r2SCAN+rVV10 run on InGaZnO4 (amorphous), reaction In-O + H2 → In-H + H-O of one molecule with one In-O bond, at a typical 2.26 Å In–O bond (attacked In with CN = 6 to O, leaving O bound to 2 Zn + 2 In, angles 90°, 99° and 132° to the bond), at the saddle point (remark: a learned potential made the glass; reducing the cations instead may be far more favourable) finished: imaginary frequency ωi of the unstable mode in an otherwise rigid glass = 589 cm⁻¹, interatomic distance from the attacked In center to the leaving-group O = 2.80 Å, In–H distance (attacked atom to the molecule's attacking atom) = 2.07 Å, r(attacking H···transferred H) = 0.89 Å, distance between the leaving-group oxygen and the transferring hydrogen = 1.34 Å
r2SCAN+rVV10 run on supported Co2 cluster on SiO2(101) in the α-cristobalite phase, terminated with 4.9 Si-H groups/nm², lowest-energy 3D or upright configuration finished: minimum Co-Co interatomic distance in the cluster = 2.20 Å, closest contact with a surface H atom = 1.53 Å, Bader net charge on the supported cluster (positive = electron-deficient) = 0.14 e, net Hirshfeld spin moment of the cluster = 4.1 μB, metal–support adhesion energy of the whole cluster, with the free cluster held in its adsorbed shape (positive if bound) = 1.06 eV
PBEsol on HSE06 geometries run on MgO (Fm-3m), Ga on Mg's site next to interstitial H, charge +1, spin 1/2, about C4v symmetry, nucleus: Ga with 1 H at 1.70 Å and 5 O at 1.85 to 2.12 Å, part of the defect, 1.7 Å from the atom with the most spin (remark: this charge is never the stable one; the isotropic part lacks core polarization) finished: gallium-69 contact hyperfine constant = 3968 MHz, axial hyperfine coupling constant b of ⁶⁹Ga (with A∥ = a + 2b) = 54.7 MHz
rev-vdW-DF2 run on bare Ir(111), ordered monolayer of the sulfonic acid C18H38O3S (R-SO3H → RSO3* + ½ H2, R = octadecyl), 5.24 molecules per nm², 1 per cell (remark: this kind of calculation missed its lab check) finished: monolayer thickness d between the uppermost atoms of the uncoated substrate and of the molecules, neglecting H = 24.5 Å
r2SCAN on HSE06 geometries run on ferroelectric orthorhombic HfO2, Ta_{Hf} defect, charge 0, spin 1/2, about C1 symmetry, nucleus: O with 1 Ta at 2.02 Å and 2 Hf at 2.13 to 2.15 Å, 2.02 Å from the atom with the most spin (remark: the electron may be partly the host's own) finished: e²qQ/h for ¹⁷O = 2.29 MHz, N↑ − N↓ in the atom's Voronoi cell = 0.035 electrons
HSE06 (partly with r2SCAN force constants) + T-matrix and Boltzmann transport run on wurtzite ZnO, Br_{O} defect, q = +1, defect density 1×10²⁰ cm⁻³, without phonon-carrier scattering (remark: the same calculation in r2SCAN missed its lab check on dopants that give free carriers; the defect's scattering is probably a little low) finished: 300 K lattice thermal conductivity k⊥c = 32.9 W/(m K), κL ∥ c at 300 K = 34.5 W/(m K)
rev-vdW-DF2 run on reaction SiH4* + Cl* -> SiH3* + HCl* on silicon-terminated NbSi2(10-12) precovered with 9.1 Cl/nm², periodic surface cell of 1.53 square nanometres (remark: this method missed its lab check on clean surfaces' barriers; the layer has a lower arrangement that the search missed; the barrier may be too high, as the path starts above the reactants' lowest state; the surface itself rearranges; the layer rearranges into a higher form than its reference, and a lower one may exist; the search may have missed a lower arrangement of the layer; may include a further rebuilding of the surface; it binds differently on the clean surface; the clean surface's value is doubtful) finished: change in transition-state energy from the clean surface, with both energies relative to the gas = 2.34 eV
DFT (r2SCAN) run on amorphous In-Ga-Zn-O (In:Ga:Zn = 1:4:1), O atom (bonded to 2 Ga at 1.76 to 1.81 Å), undefected host, quenched structure no. 7 (remark: such values missed their lab check; a learned potential made the glass) finished: oxygen-17 quadrupolar coupling C_Q = 4.56 MHz, quadrupole asymmetry parameter η = 0.81